First-principles data

Cl2Cs2F4Rh(100) surface (space group I4/mmm), 13.8 Å thick by BEEF-vdW -> magnetization M 0.11 μB per atom
intermetallic Ir6CoNi (space group C2/m), neutral Ir vacancy defect (VIr) (next to 3 Co, 8 Ir and 1 Ni), supercell of 32 atoms by DFT (PBEsol) -> density of electronic states g(E) within roughly 0.4 eV on either side of the Fermi level 1.208 states/eV per atom, electron spin polarization in an energy window around E_F -1.38 %, total spin magnetic moment of the cell 4.021 μ_B, maximum site-projected spin moment 0.917 μ_B
intermetallic TaPd (space group P4/nmm), Ca substituting for Pd (CaPd), 1 in every 16 substituted by r2SCAN+SOC -> density of electronic states g(E) within roughly 0.4 eV on either side of the Fermi level 0.681 states/eV per atom
Mg2SiSe4 (space group Fd-3m) by hybrid DFT (HSE06) -> computed VBM–CBM gap 0.99 eV
N2SeTh2(11-20) surface (space group P-3m1), 6.0 Å thick by HISS -> IP 4.59 eV
Sc2S3 (scandium sulfide) (space group Fddd) by r2SCAN+rVV10 -> formation energy per atom -2.30 eV/atom; vs observed: formation enthalpy = -1171.5 kJ/mol, or -2.4284 eV/atom (298 K)
litharge (OPb), Cr substituting for Pb (CrPb), 1 in every 16 substituted by hybrid DFT (HSE06) (remark: doubtful: differences from other cells or methods may come from unequal k-meshes, smearings or other settings) -> maximum site-projected spin moment 3.120 μ_B
ordered Cd0.75Hg0.25Te(11-20) surface (space group P3m1), 11.5 Å thick by hybrid DFT (HSE06) -> IP 5.70 eV
ordered PbSn2Cd0.5Hg0.5Te4 (space group Fmmm) by DFT (PBEsol) -> average volume per atom 30.6 Å^3/atom
Hg8N4I3Cl (space group P-3m1) by DFT (PBEsol) (remark: doubtful) -> average ε_∞ 6.149, long-wavelength index of refraction (isotropic average) 2.480
ClH3K4 (space group Cmmm), neutral H vacancy defect (VH) (site 1 of 2), supercell of 48 atoms by HISS -> computed max. energy gap near E_F 2.907 eV, computed occupied-unoccupied gap 1.292 eV, total spin magnetic moment of the cell 1 μ_B, maximum site-projected spin moment 0.024 μ_B
MoCr4 (space group I4/m), neutral Mo vacancy, 25-atom cell, Mo-rich by BEEF-vdW (remark: doubtful: it includes the strain energy of another functional's geometry) -> formation energy E_f 2.67 eV